Crystal  Case  Functional  Remark  net Bader charge on the Sc atom [e]  Total ligand charge by Bader partitioning [e]  Outward movement of the Sc atom [Å]  Shortest scandium–surface bond length [Å]  Number of remaining Sc–surface bonds
ScF3(100) at its fivefold site  top Sc atom (originally bonded to 5 F) carrying 3 OH (the surface has 3 F fewer), 1.62 nm² cell  r2SCAN+rVV10  includes a rearrangement of the surface  2.23  -2.01  0.01  2.03  3